[PBEsol on HSE06 geometries] diamond cubic Si in Fd-3m, In_Si–Va_Si pair, charge -2, spin 1/2, about C2h symmetry, nucleus: Si with 4 Si at 2.36 to 2.38 Å, 3.94 Å from the atom with the most spin, mean of 4 alike: net spin on the atom (in its Voronoi cell) = 0.008 electrons
[DD-PBE0 on HSE06 geometries] 4H-CSi, P_C–Va_C pair, 4H polytype, charge 0, spin 1/2, on the hexagonal site of C and the quasi-cubic site of C, about Cs symmetry, nucleus: Si with 4 C at 1.88 to 1.90 Å, 3.11 Å from the atom with the most spin, mean of 2 alike (remark: this charge is never the stable one): net spin on the atom (in its Voronoi cell) = 0.014 electrons